We ran r2SCAN on HSE06 geometries on the (Ti_Mg + Sc_Mg) complex in magnesium oxide (charge +1, spin 1, about C2v symmetry, nucleus: O with 6 Mg at 2.08 to 2.11 Å, 4.7 Å from the atom with the most spin, mean of 2 alike) and found that its e²qQ/h for ¹⁷O is 0.19 MHz and its local spin population from Voronoi analysis is 0.001 electrons.
When K migration by the vacancy mechanism in ScAl (space group Pm-3m) (on Al's site, paired with a vacancy of Al) is calculated with RPBE on r2SCAN geometries (remark: not checked against measurements; a lower resting form in this method isn't counted), the Eb(solute–vacancy), with Eb > 0 for attraction is 0.40 eV.
When the aqueous cleavage of the Si-H bond of SiH(CH3)2-H (a cluster model of hydrogen-rich SiC or SiCO) by HF (1 M etchant, +3 explicit H2O, direct reaction, no adduct formed) is calculated with DLPNO-CCSD(T)/CBS//B3LYP-D4 plus ωB97M-V/SMD solvation (remark: this method missed its lab check), the Gibbs energy of activation at 25 °C taken as the largest increase from the reactants or any preceding minimum is 120.7 kJ mol⁻¹ and the log10 of the reaction rate per bond in 1/s from the Eyring equation at 25 °C with 1 M etchant is -8.4.
We ran r2SCAN ΔSCF on HSE06 geometries on an O atom (bonded to 2 Al at 1.77 to 1.87 Å and 1 In at 2.16 Å; 2.4 Å from the defect's centre; 0.6 Å into the amorphous Al2O3 from the interface) at an O vacancy (charge 0; 0.4 Å into the amorphous Al2O3 from the interface) in a stack of amorphous Al2O3 on amorphous In3GaZn2O8 (remark: atoms' shifts narrowly missed their lab check; one small model of the interface) and found that its core-level shift (CLS) of O 1s from its mean binding energy inside the pristine (defect-free) amorphous Al2O3 is -0.09 eV.
When an In atom (with a share of the trapped electrons; neighbours O at 2.12, 2.14, 2.16, 2.18 and 2.20 Å; nearest metal Ga at 3.04 Å; 2.37 Å from the defect) at an O vacancy (charge 0; the missing O was bonded to 3 In and 1 Ga; nearest metals In at 1.7 Å, In at 2.0 Å, In at 2.4 Å, Ga at 2.4 Å and Ga at 3.4 Å) in amorphous In-Ga mixed oxide with a molar In-to-Ga ratio of 1:1 is calculated with r2SCAN meta-GGA (remark: a learned potential made the glass), the change in atomic-sphere s occupancy Δns (same atom, with the defect minus without) is 0.04.
We ran r2SCAN meta-GGA on O diffusion within the Σ5 symmetric tilt grain boundary with (210) boundary plane and [001] tilt axis in fcc Au (remark: this method missed its lab check) and found that its interstitial O Em ∥ [001] is 0.28 eV and its interstitial O Em ∥ [1-20] is 0.39 eV.
When Gd_Mg in ordered Mg0.5Zn0.5Se (space group P-4m2) (alloy with an ordered atomic arrangement) is calculated with r2SCAN+rVV10 with HSE06 band edges (remark: this method missed its lab check), the max. stable charge state q is 1 e and the lowest stable charge state is 0.00 e.
When an O atom (in CO; bonded to C, and to W of the surface) of the adsorbed product of the step Ni(CO)4 → Ni(CO)3* + CO* on adsorbate-free W(110) (adsorbed at a surface density of 0.88 × 10¹⁴ per cm²) is calculated with RPBE ΔSCF on r2SCAN+rVV10 geometries (remark: its lab check passed, but had no case like this; the product may have lower forms), the EB(O 1s) (EF = 0, calibrated to one experimental line) is 531.02 eV.
We ran ωB97M-V/SMD//B3LYP-D4 on the breaking of the Si-C bond by H2O attack on SiF3-CH3 (a molecular model of low-k organosilicate) in aqueous media (1 further explicit water, in pure water, associative path) (remark: this method missed its lab check) and found that its solvation contribution to the Gibbs free energy of activation (implicit solvent, 25 °C) is -38.3 kJ mol⁻¹ and its ΔZPVE term in ΔG‡ (25 °C) is 2.3 kJ mol⁻¹.
We ran binary-encounter-Bethe (BEB) theory on G0W0 levels//ωB97X-D3(BJ) on gaseous SnH2Br2 (name: dibromodihydridotin) (remark: not checked against measurements) and found that its peak position of the electron-impact ionization cross section is 58 eV.
When N_i in bixbyite indium oxide (space group Ia-3) (N↑ − N↓ equivalent to 0 μB at q = +3 and 1 μB at q = +2) is calculated with r2SCAN meta-GGA (remark: a lower electronic state was found; from an extrapolated curve; such values missed their lab check), the Franck–Condon energy EFC in final charge state +2, from the ground-state geometry of initial charge state +3 is 2.46 eV.
We ran r2SCAN+rVV10 on r2SCAN geometries on one impact of a neutral 15 eV Ar atom on reorganized amorphous Si3N4 network with fluorine and NH present (θi = 0°, b = 1.77 Å from H at +0.7 Å and 1.30 Å from N at 0 Å relative to the top, T_slab = 0 K, at max force on the projectile) (remark: not checked against measurements; one trajectory, not a mean; a learned potential made the glass) and found that its potential energy with respect to the substrate at rest and the projectile at infinite separation is 7.72 eV.
When a Zn atom (neighbours O at 1.95, 1.98, 1.98 and 2.13 Å; nearest metal Zn at 2.66 Å; 4.02 Å from the defect) at an O vacancy holding one H (charge 0; as H on metal; the missing O was bonded to 1 Ga and 3 Zn; nearest metals Zn at 1.9 Å, Zn at 2.1 Å, Ga at 2.1 Å, Zn at 3.0 Å and Ga at 3.3 Å) in amorphous Ga-Zn mixed oxide with a molar Ga-to-Zn ratio of 1:1 is calculated with HSE06 on r2SCAN geometries (remark: not checked against measurements; a learned potential made the glass; the structure isn't a minimum in HSE06; it may ionize in a larger cell; the isotropic part lacks core polarization; this form is never the stable one in HSE06), the A_iso(⁶⁷Zn) is 92.7 MHz, the principal value of A(⁶⁷Zn) with the smallest magnitude is 88.9 MHz, the ⁶⁷Zn hyperfine coupling Ayy (intermediate-magnitude principal value) is 90.5 MHz and the ⁶⁷Zn hyperfine principal value (largest in magnitude) is 98.8 MHz.
We ran r2SCAN meta-GGA on an O atom (bonded to 1 In and 3 Zn; 2.40 Å from the defect) at an O vacancy (charge 0; the missing O was bonded to 2 In and 2 Zn; nearest metals In at 1.4 Å, Zn at 1.7 Å, In at 2.6 Å, Zn at 2.7 Å and Zn at 3.0 Å) in amorphous In-Zn oxide (In:Zn = 1:1) (remark: such values missed their lab check; a learned potential made the glass; it may ionize in a larger cell) and found that its C_Q (e²qQ/h) of ¹⁷O is -1.34 MHz and its ηQ is 0.89.
We ran HSE06 on r2SCAN geometries on an O atom (bonded to 1 In, 1 Ga and 1 Zn; 3.81 Å from the defect) at interstitial H (charge +1; as a hydroxyl; nearest metals Ga at 2.5 Å, Zn at 2.6 Å, In at 3.0 Å, Zn at 3.0 Å and Zn at 3.1 Å) in amorphous indium gallium zinc oxide with an atomic ratio of In:Ga:Zn = 1:3:6 (remark: such values missed their lab check; a learned potential made the glass) and found that its C_Q (e²qQ/h) of ¹⁷O is 5.27 MHz.
When gaseous Al(SiMe3)Cl2 (name: dichloro(trimethylsilyl)aluminium) is calculated with binary-encounter-Bethe (BEB) theory on G0W0 levels//ωB97X-D3(BJ) (remark: this method missed its lab check), the maximum total EI cross section is 22.9 Å².
We ran r2SCAN meta-GGA on the Σ43 (335)[1-10] symmetric tilt grain boundary in fcc Cu (uniaxially strained along the GB normal at 0 K with no lateral relaxation, 44-site bicrystal, minimum width 2.5 Å, GB spacing 12 Å, kinetic-energy cutoff 450 eV, strain from the length of the clean bicrystal) (remark: the cell's two boundaries interact; not fully relaxed) and found that its r_void (largest void, to the closest nucleus) at 18% applied strain is 2.7 Å and its largest lateral slip between neighbouring atoms at 18% strain is 1.2 Å.
We ran r2SCAN meta-GGA on an extra Ge atom in amorphous Ta50C25N25 (relaxed from the largest voids, mean over sites) (remark: not checked against measurements; a learned potential made the glass; the glass settled further at some sites) and found that its incorporation energy with respect to bulk Ge is 1.06 eV.
When the (Ta_Zr + Sc_Zr) complex in m-zirconia (charge -1, spin 1/2, about C1 symmetry, nucleus: Sc with 7 O at 2.07 to 2.36 Å, part of the defect, 3.27 Å from the atom with the most spin) is calculated with PBEsol on HSE06 geometries (remark: not checked against measurements), the nuclear quadrupole coupling constant of ⁴⁵Sc is -9.60 MHz.
We ran DD-PBE0 on HSE06 geometries on the (H_i + Si_Ga) complex in gallium phosphide (charge +1, spin 1/2, about C3v symmetry, nucleus: Ga with 4 P at 2.34 to 2.37 Å, 6.49 Å from the atom with the most spin, mean of 3 alike) (remark: this charge is never the stable one; the isotropic part lacks core polarization) and found that its Fermi contact term for ⁶⁹Ga is 50.2 MHz and its anisotropic part (A∥ − a_iso)/2 of the ⁶⁹Ga hyperfine interaction is 3.07 MHz.
When gallium antimonide (space group F-43m) (sheared along [001] on (110), cell otherwise free to relax) is calculated with r2SCAN meta-GGA, the strain energy at 21% shear strain is 165.5 meV atom⁻¹, the strain energy at 24.5% shear strain is 222.2 meV atom⁻¹, the strain energy at 28% shear strain is 285.2 meV atom⁻¹, the strain energy at 29.5% shear strain is 313.6 meV atom⁻¹ and the strain energy at 31.5% shear strain is 354.3 meV atom⁻¹.
We ran r2SCAN+rVV10 on one N2 molecule in non-crystalline MgAl2O4 (at one cell's bottleneck, in a ring of 4 Al, 1 Mg and 5 O atoms, centred 1.09 Å from the nearest atom of the undisturbed glass, closest contact N to Mg 2.26 Å, at the transition state) (remark: a learned potential made the glass; bonds of the glass change; a lower path may be missing) and found that its atoms-in-molecules (AIM) net molecular charge is -0.24 e, its molecular bond distance d_mol is 1.126 Å, its Δr_max of the host atoms is 1.22 Å, its strain energy of the glass network is 2.53 eV and its residual strain energy after gas removal is 0.71 eV.
When the Mn-N pair (Mn on Ru's site and interstitial N) in Ru (space group P63/mmc) (96-site supercell, 1.90 Å apart, sharing 2 host neighbours, N beside 5 Ru) is calculated with r2SCAN meta-GGA, the closest N-Ru contact is 1.99 Å.
When polar Pca2₁ HfO2 with cation-site fractions of 6.25% Y and 6.25% Nb (film constrained in plane to the (001) net of the polar phase, biaxially strained by -2%, own lowest-energy orientation, alloy modeled by one Hf28Y2Nb2O64 SQS) is calculated with r2SCAN+rVV10, the CN_eff(Y) is 6.8, the mean interatomic distance from Y to its bonded neighbors is 2.254 Å, the CN_eff(Hf) is 6.7, the mean interatomic distance from Hf to its bonded neighbors is 2.130 Å, the CN_eff(Nb) is 6.5 and the mean interatomic distance from Nb to its bonded neighbors is 2.043 Å.